r2SCAN gives CuAuGa [I4mm] an abs(CQ) for Ga of 20.3 MHz and a highest nuclear quadrupole resonance frequency of gallium of 10.2 MHz.
r2SCAN predicts that Ti4IrAl [C2/m] has a perceptual lightness L* of 81, an a* of -2, a b* of 6 and a chroma (C*ab) of 7.
r2SCAN gives orthorhombic CaCo2AsN [Cmcm] an electron occupation of the 2p subshell per nitrogen atom of 4.4 and a band center ε_2p − EF of occupied N states of -4.68 eV.
r2SCAN predicts that hexagonal Mg4IrPdSi2 [P-6m2] has an avg. Bader vol. (Mg) of 6.3 Å³, an avg. Bader vol. (Ir) of 37.5 Å³, an avg. Bader vol. (Pd) of 31.3 Å³ and an avg. Bader vol. (Si) of 20.4 Å³.